Ag7Cu2 (#12) by r²SCAN → volume-specific absorption cross-section σ_abs/V of a small sphere in H₂O (400–700 nm) 41 μm²/μm³, volume-specific absorption cross-section σ_abs/V of a small sphere in H₂O (700–1350 nm) 0.49 μm²/μm³
AlW4V5 (#123) by r²SCAN → volume-specific absorption cross-section σ_abs/V of a small sphere in H₂O (400–700 nm) 11 μm²/μm³, volume-specific absorption cross-section σ_abs/V of a small sphere in H₂O (700–1350 nm) 3.7 μm²/μm³
Sr4CaY3Te8 (R-3m) by r2SCAN+rVV10 → volume-specific absorption cross-section σ_abs/V of a small sphere in H₂O (400–700 nm) 4.1 μm²/μm³, volume-specific absorption cross-section σ_abs/V of a small sphere in H₂O (700–1350 nm) 22 μm²/μm³
Rh3ZrGe2 (#194) by r²SCAN → volume-specific absorption cross-section σ_abs/V of a small sphere in H₂O (400–700 nm) 9.8 μm²/μm³, volume-specific absorption cross-section σ_abs/V of a small sphere in H₂O (700–1350 nm) 5.5 μm²/μm³
Os3Re (#194) by r²SCAN → volume-specific absorption cross-section σ_abs/V of a small sphere in H₂O (400–700 nm) 5.4 μm²/μm³, volume-specific absorption cross-section σ_abs/V of a small sphere in H₂O (700–1350 nm) 5.9 μm²/μm³
PdCaSr (#62) by r²SCAN → volume-specific absorption cross-section σ_abs/V of a small sphere in H₂O (400–700 nm) 36 μm²/μm³, volume-specific absorption cross-section σ_abs/V of a small sphere in H₂O (700–1350 nm) 6.7 μm²/μm³
LaFeGa3 (Pm-3m) by r²SCAN → volume-specific absorption cross-section σ_abs/V of a small sphere in H₂O (400–700 nm) 12 μm²/μm³, volume-specific absorption cross-section σ_abs/V of a small sphere in H₂O (700–1350 nm) 4.2 μm²/μm³
InTa3C (#63) by r²SCAN → volume-specific absorption cross-section σ_abs/V of a small sphere in H₂O (400–700 nm) 13 μm²/μm³, volume-specific absorption cross-section σ_abs/V of a small sphere in H₂O (700–1350 nm) 4.7 μm²/μm³
AlInSc6 (#123) by r²SCAN → volume-specific absorption cross-section σ_abs/V of a small sphere in H₂O (400–700 nm) 24 μm²/μm³, volume-specific absorption cross-section σ_abs/V of a small sphere in H₂O (700–1350 nm) 5.1 μm²/μm³
Al2Ni3 (#123) by r²SCAN → volume-specific absorption cross-section σ_abs/V of a small sphere in H₂O (400–700 nm) 23 μm²/μm³, volume-specific absorption cross-section σ_abs/V of a small sphere in H₂O (700–1350 nm) 6.3 μm²/μm³
Sn2ZnHo (#129) by r²SCAN → volume-specific absorption cross-section σ_abs/V of a small sphere in H₂O (400–700 nm) 11 μm²/μm³, volume-specific absorption cross-section σ_abs/V of a small sphere in H₂O (700–1350 nm) 6.1 μm²/μm³
In3Ni2Y2 (#12) by r²SCAN → volume-specific absorption cross-section σ_abs/V of a small sphere in H₂O (400–700 nm) 18 μm²/μm³, volume-specific absorption cross-section σ_abs/V of a small sphere in H₂O (700–1350 nm) 6.3 μm²/μm³
RhLa6P2S3 (#12) by r2SCAN+rVV10 → volume-specific absorption cross-section σ_abs/V of a small sphere in H₂O (400–700 nm) 12 μm²/μm³, volume-specific absorption cross-section σ_abs/V of a small sphere in H₂O (700–1350 nm) 15 μm²/μm³
SrRh(BO3)2 (R-3) by r²SCAN → volume-specific absorption cross-section σ_abs/V of a small sphere in H₂O (400–700 nm) 5.9 μm²/μm³, volume-specific absorption cross-section σ_abs/V of a small sphere in H₂O (700–1350 nm) 1.1 μm²/μm³
W2Ti4C3P3 (#15) by r²SCAN → volume-specific absorption cross-section σ_abs/V of a small sphere in H₂O (400–700 nm) 12 μm²/μm³, volume-specific absorption cross-section σ_abs/V of a small sphere in H₂O (700–1350 nm) 4.8 μm²/μm³
InRu5Nb4 (#123) by r²SCAN → volume-specific absorption cross-section σ_abs/V of a small sphere in H₂O (400–700 nm) 7.3 μm²/μm³, volume-specific absorption cross-section σ_abs/V of a small sphere in H₂O (700–1350 nm) 4.5 μm²/μm³